Relaxed structures from a DFT study of Ga on Al's site near the interface of Al2O3 on GaN(0001)

They can include metastable forms and reference structures, such as a clean host or a free molecule. Learned potentials proposed many of the starting structures, and made any amorphous part.

A periodic cell (Al51Ga76H4N75O79), relaxed in HSE06:
285
Lattice="11.4785 0 0 -0.4415 11.47 0 -0.3313 -0.3754 23.6772" pbc="T T T"
N 7.852 5.503 0.049
N 0.787 10.09 0.038
N 8.733 2.457 0.115
N 2.524 4.004 0.097
N 10.944 4.795 0.1
N 6.533 0.175 0.238
N 0.33 1.691 0.195
N 4.741 6.268 0.172
N 6.954 8.555 0.155
N 3.9 9.367 0.192
N 1.678 7.067 0.258
N 10.035 7.838 0.299
N 9.146 10.885 0.294
Ga 5.154 1.488 0.674
Ga 2.152 2.194 0.705
Ga 7.349 3.742 0.669
Ga 2.537 10.629 0.74
Ga 10.469 3.022 0.753
Ga 4.308 4.474 0.756
Ga 1.209 5.246 0.789
Ga 9.572 6.004 0.792
Ga 6.548 6.752 0.772
Ga 3.474 7.574 0.817
Ga 0.334 8.36 0.832
Ga 5.663 9.831 0.826
Ga 10.958 11.341 0.794
Ga 8.295 0.735 0.851
Ga 8.675 9.082 0.889
N 5.178 1.451 2.668
N 2.107 2.209 2.678
N 10.496 2.983 2.715
N 7.389 3.737 2.677
N 4.301 4.5 2.72
N 1.22 5.272 2.739
N 6.523 6.797 2.735
N 2.534 10.631 2.709
N 10.947 11.383 2.74
N 8.282 0.701 2.781
N 9.607 6.024 2.75
N 3.43 7.571 2.757
N 0.347 8.341 2.77
N 8.715 9.099 2.813
N 5.642 9.864 2.765
Ga 3.426 0.944 3.341
Ga 5.634 3.225 3.329
Ga 6.501 0.195 3.365
Ga 0.345 1.708 3.352
Ga 8.722 2.495 3.363
Ga 2.541 3.987 3.354
Ga 10.935 4.759 3.379
Ga 7.835 5.508 3.353
Ga 4.756 6.283 3.356
Ga 1.665 7.052 3.387
Ga 10.052 7.811 3.384
Ga 6.949 8.577 3.404
Ga 3.862 9.366 3.368
Ga 0.789 10.122 3.398
Ga 9.173 10.893 3.394
N 6.51 0.194 5.318
N 3.418 0.948 5.306
N 0.341 1.706 5.315
N 8.733 2.482 5.325
N 5.635 3.236 5.295
N 2.533 3.996 5.319
N 10.937 4.761 5.337
N 7.842 5.53 5.309
N 4.752 6.302 5.313
N 1.657 7.054 5.34
N 10.056 7.82 5.338
N 6.959 8.601 5.349
N 3.859 9.368 5.323
N 0.778 10.119 5.346
N 9.179 10.894 5.345
Ga 5.18 1.461 5.945
Ga 7.399 3.751 5.942
Ga 4.308 4.512 5.921
Ga 6.524 6.808 5.944
Ga 3.425 7.579 5.946
Ga 11.384 -0.071 5.985
Ga 8.281 0.693 5.954
Ga 2.097 2.214 5.966
Ga 10.502 2.977 5.97
Ga 1.218 5.273 5.981
Ga 9.605 6.037 5.956
Ga 0.338 8.334 5.98
Ga 8.74 9.104 5.968
Ga 5.627 9.882 5.954
Ga 2.538 10.641 5.97
N -0.081 -0.076 7.945
N 8.282 0.683 7.911
N 5.17 1.469 7.9
N 2.09 2.218 7.934
N 10.511 2.97 7.935
N 7.404 3.759 7.896
N 4.306 4.529 7.871
N 9.603 6.04 7.908
N 6.534 6.832 7.89
N 3.42 7.59 7.899
N 0.342 8.332 7.937
N 8.76 9.109 7.921
N 5.624 9.898 7.904
N 2.528 10.646 7.924
N 1.211 5.277 7.957
Ga 8.726 2.468 8.52
Ga 5.628 3.256 8.497
Ga 2.564 3.998 8.535
Ga 7.839 5.55 8.543
Ga 4.763 6.319 8.484
Ga 6.973 8.634 8.507
Ga 3.858 9.378 8.535
Ga 6.504 0.214 8.55
Ga 3.415 0.949 8.571
Ga 0.34 1.689 8.615
Ga 10.897 4.769 8.571
Ga 1.67 7.074 8.567
Ga 10.06 7.806 8.577
Ga 0.782 10.103 8.605
Ga 9.188 10.898 8.571
N 5.624 3.28 10.437
N 4.78 6.343 10.409
N 6.987 8.692 10.439
N 6.471 0.262 10.511
N 3.394 0.954 10.541
N 8.723 2.473 10.454
N 2.595 3.998 10.504
N 10.866 4.771 10.548
N 7.811 5.559 10.502
N 10.066 7.778 10.531
N 3.848 9.393 10.479
N 9.213 10.916 10.522
N 0.337 1.666 10.623
N 1.692 7.053 10.552
N 0.797 10.051 10.573
Ga 7.398 3.75 11.024
Ga 1.212 5.242 10.996
Ga 5.142 1.545 11.121
Ga 10.45 2.957 11.116
Ga 4.37 4.59 11.074
Ga 6.515 6.895 11.061
Ga 3.483 7.604 11.085
Ga 8.772 9.134 11.082
Ga 5.625 9.928 11.07
Ga 8.274 0.696 11.164
Ga 2.102 2.242 11.172
Ga 0.334 8.267 11.24
Ga 2.537 10.63 11.198
Ga -0.074 -0.171 11.295
Ga 9.524 6.051 11.277
H 8.274 0.666 12.703
O 1.152 5.059 12.829
O 6.602 7.414 12.818
O 4.78 2.064 12.942
O 7.334 3.426 12.857
O 4.761 4.818 12.929
O 3.869 7.518 12.887
O 9.084 9.01 12.909
O 5.332 9.96 12.89
O 10.349 2.987 13.027
O 1.95 2.4 13.086
O 9.004 6.173 13.116
O 0.247 7.926 13.147
O -0.233 10.776 13.1
O 2.589 10.883 13.079
Al 8.159 7.715 13.66
Al 5.705 3.435 13.754
Ga 0.526 3.529 13.792
Al 5.323 8.345 13.815
Al 8.716 2.921 13.912
Al 3.991 6.1 13.933
Al 0.84 6.428 13.909
Al 4.167 10.782 13.979
Al 3.386 2.157 14.103
Al 10.578 9.253 14.055
Al 1.136 11.222 14.317
O 8.681 1.328 14.736
O -0.366 5.504 14.781
O 2.408 6.22 14.789
O 5.533 0.472 14.948
Al 9.333 5.788 14.92
O 6.972 8.62 14.861
O 4.188 3.518 14.987
O 5.112 6.847 15.032
O 4.244 9.354 15.005
O 9.572 7.688 15.103
O 3.099 0.737 15.163
O 0.435 0.891 15.167
O 6.747 2.972 15.191
O 9.047 4.036 15.192
O 0.734 9.716 15.249
O 9.477 10.268 15.213
Al 10.165 0.519 15.372
Al 7.048 1.134 15.561
O 0.869 3.443 15.584
O 7.523 5.917 15.657
Al 8.015 9.603 15.944
Al 6.514 7.308 16.128
Al 7.515 4.209 16.319
Al 4.511 0.815 16.5
Al -0.131 4.827 16.479
O 7.271 11.065 16.526
Al 2.348 6.401 16.563
Al 0.544 1.995 16.697
Al 4.355 3.904 16.724
Al 4.023 9.087 16.693
O 10.305 1.352 16.897
O 2.504 8.16 16.858
Al 0.98 9.176 16.9
O 9.734 5.773 16.964
Al 9.632 7.549 17.042
O 0.749 6.191 17.071
O 7.977 8.246 17.099
O 6.16 1.397 17.157
O 3.823 2.321 17.296
O 5.307 8.004 17.35
O 5.936 4.467 17.358
O 3.281 5.17 17.417
O 10.794 8.85 17.425
O 3.958 10.72 17.435
O -0.222 3.477 17.691
O 8.495 3.771 17.803
Al 7.17 0.344 18.052
O 1.492 1.389 18.128
Al 9.614 2.451 18.082
O 1.561 9.874 18.484
Al 9.081 5.317 18.694
O 8.491 1.165 18.771
Al 3.274 2.311 18.971
O 9.722 7.2 19
Al 5.064 7.656 19.074
Al 10.267 9.267 19.11
Al 1.509 -0.019 19.227
Al 5.892 4.621 19.181
O 5.899 10.781 19.221
Al 4.078 10.644 19.347
O -0.645 10.986 19.312
O 2.102 3.661 19.354
Al 2.928 5.289 19.381
O 4.649 5.993 19.432
O 3.739 8.803 19.398
O 8.673 10.086 19.358
Al 0.269 3.436 19.473
O 1.696 6.633 19.508
O 3.385 0.597 19.602
O 10.548 2.131 19.619
O 10.644 4.92 19.626
Al 9.839 0.458 19.701
O 4.788 3.275 19.672
O 7.529 5.198 19.699
Al 1.938 8.438 19.654
Al -0.181 6.645 19.819
O 6.482 8.091 19.946
Al 7.097 9.681 19.869
O 0.117 8.496 20.077
O 1.569 -0.275 21.142
O 3.053 5.107 21.312
O 3.972 10.613 21.315
O 9.278 0.598 21.429
O 6.713 2.085 21.357
O 0.543 3.604 21.357
O 5.802 4.767 21.546
O 2.036 8.665 21.471
O 3.402 2.275 21.56
Al 5.228 2.945 21.555
O 8.936 3.852 21.603
Al 7.593 5.125 21.644
O 10.814 6.359 21.589
O 7.226 9.746 21.639
Al 3.161 0.45 21.673
O 8.019 6.916 21.73
O 4.817 7.638 21.747
O 10.021 9.261 21.746
Al 0.466 9.591 21.76
Al 8.332 2.125 21.899
Al 2.239 3.63 21.889
Al 10.592 4.543 21.859
Al 6.623 8.058 21.891
Al 4.474 5.888 21.984
Al 3.658 9.003 22.016
Al 9.626 7.528 22.149
Al 8.746 10.458 22.154
H 6.239 -0.229 22.896
H -0.017 1.298 22.853
H 1.332 6.721 22.917
N 3.088 0.511 23.655
N 5.252 2.869 23.662

A periodic cell (Al51Ga76H4N75O79, charge -1, net moment 1 μB), relaxed in HSE06:
285
Lattice="11.4785 0 0 -0.4415 11.47 0 -0.3313 -0.3754 23.6772" pbc="T T T"
N 7.854 5.503 0.038
N 0.788 10.09 0.028
N 8.735 2.457 0.106
N 2.526 4.004 0.089
N 10.946 4.796 0.091
N 6.956 8.555 0.147
N 6.535 0.175 0.229
N 0.332 1.691 0.185
N 4.744 6.269 0.163
N 1.68 7.067 0.249
N 3.903 9.368 0.186
N 10.037 7.839 0.291
N 9.148 10.885 0.286
Ga 5.155 1.488 0.67
Ga 2.153 2.193 0.701
Ga 10.472 3.023 0.749
Ga 7.352 3.743 0.666
Ga 2.538 10.629 0.737
Ga 8.297 0.736 0.848
Ga 4.309 4.474 0.751
Ga 1.211 5.247 0.785
Ga 9.574 6.005 0.788
Ga 6.55 6.752 0.769
Ga 3.476 7.575 0.814
Ga 0.336 8.361 0.828
Ga 5.666 9.832 0.824
Ga 10.961 11.342 0.79
Ga 8.677 9.082 0.886
N 5.18 1.452 2.659
N 2.108 2.209 2.669
N 10.497 2.984 2.706
N 7.39 3.738 2.667
N 4.303 4.5 2.711
N 1.221 5.273 2.731
N 9.608 6.024 2.742
N 6.524 6.797 2.728
N 2.535 10.631 2.702
N 10.949 11.384 2.733
N 8.283 0.701 2.773
N 3.433 7.572 2.75
N 0.349 8.341 2.762
N 8.716 9.099 2.806
N 5.644 9.864 2.759
Ga 3.428 0.945 3.339
Ga 0.347 1.709 3.35
Ga 5.636 3.225 3.328
Ga 6.502 0.196 3.364
Ga 8.723 2.496 3.361
Ga 2.542 3.987 3.351
Ga 10.937 4.759 3.376
Ga 7.837 5.508 3.352
Ga 4.758 6.283 3.355
Ga 1.667 7.052 3.386
Ga 10.054 7.811 3.383
Ga 6.95 8.577 3.403
Ga 3.863 9.366 3.367
Ga 0.791 10.123 3.396
Ga 9.175 10.893 3.392
N 6.512 0.194 5.314
N 3.421 0.947 5.301
N 0.343 1.706 5.31
N 8.734 2.482 5.32
N 5.638 3.236 5.291
N 2.536 3.996 5.313
N 10.938 4.761 5.331
N 7.844 5.529 5.306
N 4.754 6.302 5.309
N 1.659 7.055 5.335
N 10.058 7.82 5.334
N 6.961 8.6 5.346
N 3.862 9.368 5.319
N 0.78 10.119 5.341
N 9.18 10.893 5.34
Ga 5.183 1.461 5.946
Ga 7.401 3.751 5.943
Ga 4.309 4.512 5.922
Ga 6.525 6.807 5.945
Ga 3.427 7.579 5.947
Ga 11.386 -0.07 5.985
Ga 8.283 0.693 5.954
Ga 2.099 2.215 5.965
Ga 10.504 2.977 5.969
Ga 1.22 5.273 5.979
Ga 9.608 6.036 5.957
Ga 0.34 8.334 5.981
Ga 8.742 9.104 5.969
Ga 5.628 9.882 5.955
Ga 2.54 10.641 5.97
N -0.08 -0.075 7.945
N 8.283 0.683 7.911
N 5.172 1.469 7.901
N 2.093 2.218 7.933
N 10.511 2.971 7.934
N 7.405 3.76 7.897
N 4.308 4.529 7.872
N 9.604 6.04 7.908
N 6.535 6.833 7.891
N 3.421 7.59 7.9
N 0.343 8.333 7.938
N 8.761 9.11 7.922
N 5.625 9.898 7.905
N 2.529 10.645 7.924
N 1.212 5.277 7.954
Ga 8.728 2.469 8.521
Ga 5.629 3.257 8.499
Ga 2.564 3.999 8.537
Ga 7.841 5.55 8.544
Ga 4.764 6.319 8.485
Ga 6.975 8.635 8.507
Ga 3.859 9.378 8.537
Ga 6.506 0.214 8.551
Ga 3.417 0.949 8.571
Ga 0.342 1.691 8.616
Ga 10.9 4.769 8.572
Ga 1.671 7.073 8.569
Ga 10.062 7.806 8.579
Ga 0.784 10.104 8.607
Ga 9.19 10.899 8.571
N 5.627 3.28 10.443
N 4.782 6.344 10.413
N 6.989 8.692 10.442
N 6.474 0.261 10.514
N 3.399 0.952 10.545
N 8.724 2.471 10.457
N 2.599 3.997 10.509
N 7.813 5.559 10.507
N 10.066 7.778 10.536
N 3.85 9.392 10.484
N 9.215 10.915 10.524
N 0.338 1.664 10.628
N 10.866 4.771 10.553
N 1.692 7.051 10.558
N 0.8 10.05 10.579
Ga 7.401 3.75 11.026
Ga 1.212 5.239 10.999
Ga 5.144 1.545 11.122
Ga 10.454 2.957 11.116
Ga 4.371 4.591 11.076
Ga 6.517 6.895 11.059
Ga 3.483 7.602 11.087
Ga 8.774 9.135 11.08
Ga 5.627 9.928 11.068
Ga 8.277 0.694 11.164
Ga 2.104 2.24 11.169
Ga 0.336 8.266 11.242
Ga 2.539 10.63 11.2
Ga -0.071 -0.169 11.296
Ga 9.527 6.05 11.279
H 8.268 0.665 12.703
O 1.149 5.056 12.837
O 6.599 7.413 12.822
O 7.338 3.431 12.864
O 4.765 4.82 12.937
O 3.868 7.519 12.893
O 9.081 9.015 12.914
O 5.338 9.957 12.893
O 4.788 2.064 12.951
O 10.35 2.981 13.034
O 1.956 2.391 13.092
O 8.998 6.177 13.127
O -0.234 10.777 13.108
O 2.593 10.889 13.09
O 0.243 7.932 13.159
Al 8.155 7.719 13.659
Al 5.708 3.44 13.755
Ga 0.535 3.513 13.786
Al 5.321 8.341 13.813
Al 8.722 2.925 13.912
Al 3.987 6.098 13.937
Al 0.836 6.428 13.909
Al 4.173 10.778 13.976
Al 3.393 2.155 14.106
Al 10.578 9.258 14.051
Al 1.138 11.229 14.318
O 8.677 1.334 14.742
O -0.371 5.525 14.797
O 2.404 6.221 14.796
Al 9.328 5.793 14.921
O 6.969 8.619 14.865
O 5.529 0.47 14.952
O 4.186 3.52 14.993
O 5.109 6.845 15.037
O 4.243 9.352 15.006
O 9.561 7.693 15.113
O 3.092 0.749 15.179
O 0.432 0.898 15.165
O 6.741 2.974 15.2
O 9.045 4.039 15.197
O 9.477 10.271 15.216
O 0.739 9.728 15.258
Al 10.163 0.523 15.367
Al 7.042 1.138 15.561
O 0.863 3.447 15.586
O 7.519 5.918 15.67
Al 8.016 9.602 15.943
Al 6.51 7.309 16.13
Al 7.513 4.209 16.323
Al 4.503 0.817 16.501
Al -0.135 4.828 16.479
O 7.267 11.063 16.524
Al 2.342 6.398 16.568
Al 0.542 1.995 16.694
Al 4.357 3.904 16.728
Al 4.019 9.085 16.693
O 10.303 1.35 16.896
O 2.499 8.158 16.864
Al 0.98 9.182 16.903
O 9.732 5.778 16.974
Al 9.626 7.553 17.042
O 0.752 6.176 17.096
O 7.972 8.252 17.107
O 6.156 1.395 17.16
O 3.823 2.323 17.305
O 5.936 4.466 17.366
O 3.285 5.173 17.421
O 5.303 8.005 17.351
O 10.796 8.848 17.428
O 3.956 10.718 17.435
O -0.229 3.475 17.69
O 8.493 3.769 17.806
Al 7.169 0.342 18.049
O 1.483 1.389 18.126
Al 9.613 2.45 18.08
O 1.564 9.877 18.485
Al 9.081 5.318 18.694
O 8.49 1.164 18.768
Al 3.286 2.317 18.984
O 9.722 7.208 19.007
Al 5.064 7.656 19.074
Al 10.265 9.261 19.114
Al 1.507 -0.016 19.224
Al 5.895 4.624 19.188
O 5.898 10.779 19.217
O 2.103 3.662 19.35
O 8.672 10.087 19.349
Al 4.078 10.644 19.343
O -0.645 10.981 19.311
Al 2.929 5.29 19.378
O 4.65 5.995 19.433
O 3.74 8.804 19.395
Al 0.27 3.433 19.468
O 1.701 6.635 19.512
O 3.387 0.597 19.596
O 10.547 2.128 19.617
O 10.646 4.921 19.622
Al 9.839 0.455 19.696
O 4.792 3.276 19.675
O 7.532 5.202 19.698
Al 1.941 8.439 19.652
Al -0.176 6.645 19.813
O 6.485 8.089 19.941
Al 7.098 9.679 19.863
O 0.124 8.495 20.074
O 1.57 -0.273 21.136
O 6.717 2.086 21.346
O 0.544 3.604 21.35
O 3.055 5.106 21.306
O 3.973 10.614 21.308
O 9.277 0.596 21.422
O 3.4 2.275 21.547
O 5.805 4.769 21.536
O 2.04 8.669 21.466
Al 5.232 2.945 21.56
O 8.938 3.852 21.595
Al 7.597 5.127 21.646
O 10.818 6.36 21.583
O 7.226 9.746 21.631
Al 3.161 0.45 21.671
O 8.022 6.918 21.723
O 4.818 7.639 21.737
O 10.02 9.262 21.732
Al 0.469 9.592 21.756
Al 8.334 2.126 21.894
Al 2.239 3.631 21.885
Al 10.594 4.543 21.856
Al 6.626 8.059 21.889
Al 4.476 5.889 21.978
Al 3.661 9.005 22.014
Al 9.629 7.529 22.143
Al 8.746 10.458 22.15
H -0.016 1.297 22.843
H 6.241 -0.228 22.888
H 1.335 6.721 22.908
N 3.09 0.511 23.645
N 5.253 2.869 23.648
